Within r²SCAN, α-Ga4GeO8 (space group C2/m, #12) is found to have an average linear thermal expansion coefficient at 100 K of 1.1 ×10⁻⁶ K⁻¹, an average linear thermal expansion coefficient at 200 K of 3.2 ×10⁻⁶ K⁻¹, an average linear thermal expansion coefficient at room temperature of 4.6 ×10⁻⁶ K⁻¹, an average linear thermal expansion coefficient at 400 K of 5.4 ×10⁻⁶ K⁻¹, an average linear thermal expansion coefficient at 500 K of 5.9 ×10⁻⁶ K⁻¹ and an average linear thermal expansion coefficient at 700 K of 6.4 ×10⁻⁶ K⁻¹.